Simulation summary

Sc4CoRh5Sn4 (Pm) was studied in DFT (PBEsol), where its E_f equals -0.85 eV atom⁻¹. Within MS-B86bl, L12 Pt3Ge (Pm-3m) is found to have an E_f of -0.27 eV atom⁻¹. Within hybrid DFT (HSE06), MgAu2SnS4 (I-42m) (remark: doubtful: it includes the strain energy of another functional's geometry) is found to have an E_f of -0.45 eV atom⁻¹. VMo5N3 (P3m1) was studied in r2SCAN+SOC, where its E_f equals -0.40 eV atom⁻¹. Zr3As (I-4) was studied in DFT (r2SCAN), where its E_f equals -0.83 eV atom⁻¹. Co2NiSi2 (P3m1) was studied in BEEF-vdW (remark: doubtful: it includes the strain energy of another functional's geometry), where its E_f equals -0.04 eV atom⁻¹. Within MACE-MPA-0 (machine-learned potential), Ba2LaAcO4I2 (Amm2) is found to have an E_f of -2.94 eV atom⁻¹. Within DFT (r2SCAN), PtIn2SnO6 (R3) is found to have an E_f of -1.28 eV atom⁻¹. NbWSe4 (Cm) was studied in DFT-LDA (remark: doubtful: it includes the strain energy of another functional's geometry), where its E_f equals -0.74 eV atom⁻¹. Within DFT (PBEsol), NbPtSSe3 (P3m1) (remark: doubtful: it includes the strain energy of another functional's geometry) is found to have an E_f of -0.64 eV atom⁻¹. Within LAK, α-ThSi2-type lanthanum disilicide (remark: doubtful: it includes the strain energy of another functional's geometry) is found to have an E_f of -0.61 eV atom⁻¹. Measurements on LaSi2 (I41/amd) find a formation enthalpy of -183 kJ/mol (298 K). TiTaNi5Pt (Pmm2) was studied in DFT (PBEsol), where its E_f equals -0.44 eV atom⁻¹. Within PBEsol+D3(BJ), Cs3Na3As2 (P3m1) (remark: doubtful: it includes the strain energy of another functional's geometry) is found to have an E_f of -0.44 eV atom⁻¹. PbGe3C2 (P3m1) was studied in DFT-LDA (remark: doubtful: it includes the strain energy of another functional's geometry), where its E_f equals 0.84 eV atom⁻¹. NiAuSb4 (P4/mmm) was studied in DFT-LDA (remark: doubtful: it includes the strain energy of another functional's geometry), where its E_f equals 0.01 eV atom⁻¹. LiAg2InCl6 (R3) was studied in r2SCAN-L (remark: doubtful: it includes the strain energy of another functional's geometry), where its E_f equals -1.17 eV atom⁻¹. Y3AuZn2Al3 (P-62m) was studied in hybrid DFT (HSE06) (remark: doubtful: it includes the strain energy of another functional's geometry), where its E_f equals -0.65 eV atom⁻¹. Within DFT (r2SCAN), Mn3Cu2Mg3 (Immm) is found to have an E_f of 0.04 eV atom⁻¹. NbCu3Al2 (P6_3/mmc) was studied in hybrid DFT (HSE06), where its E_f equals -0.19 eV atom⁻¹. Within SevenNet-0 (machine-learned potential), Zn2HfGeO6 (R3) is found to have an E_f of -2.09 eV atom⁻¹. Within DFT (r2SCAN), Ag2POF5 (Imm2) is found to have an E_f of -1.92 eV atom⁻¹. Within DFT (PBEsol), Ta3Mn8Cd (P3m1) is found to have an E_f of -0.16 eV atom⁻¹. CrCu4 (I4/m) was studied in DFT (r2SCAN) (remark: doubtful: it includes the strain energy of another functional's geometry), where its E_f equals 0.13 eV atom⁻¹. TiWNbC3 (P3m1) was studied in RPA@r2SCAN, where its E_f equals -0.51 eV atom⁻¹. Within DFT (PBEsol), Ga7N2P5 (I-4m2) is found to have an E_f of -0.30 eV atom⁻¹. Within mBEEF, Sr3ScPt4 (P4/mmm) (remark: doubtful: it includes the strain energy of another functional's geometry) is found to have an E_f of -0.82 eV atom⁻¹. Within SCAN, ZrTe (P63mc) is found to have an E_f of -0.41 eV atom⁻¹. Within LAK, K5HCl4 (R-3m) (remark: doubtful: it includes the strain energy of another functional's geometry) is found to have an E_f of -1.90 eV atom⁻¹. BaRuN3 (Cmcm) was studied in vdW-DF-cx, where its E_f equals -0.62 eV atom⁻¹. Within SevenNet-0 (machine-learned potential), InSn3 (I-42d) is found to have an E_f of 0.01 eV atom⁻¹. Within SCAN, GeBiTe3 (P2_1/m) (remark: doubtful: it includes the strain energy of another functional's geometry) is found to have an E_f of -0.05 eV atom⁻¹. Within SCAN, Sc3TiO (Pm-3m) (remark: not the ground state) is found to have an E_f of -1.27 eV atom⁻¹.